{"formula": "Mn6FeCo5 (001) surface", "sg": "Immm, orthorhombic", "case": "thickness t = 17.8 Å", "xc": "DFT-PBEsol", "mean nearest-neighbor separation [angstrom]": 2.389, "height difference between the highest and lowest nuclei in the film [angstrom]": 15.94, "shortest interatomic distance d_min [angstrom]": 2.299}
{"formula": "Pd2NiSn4 (10-11) surface", "sg": "R-3m, rhombohedral", "case": "thickness t = 10.8 Å", "xc": "DFT-r2SCAN", "electronic DOS in a window of about ±0.2 eV centered on the Fermi energy [states/eV per atom]": 0.464}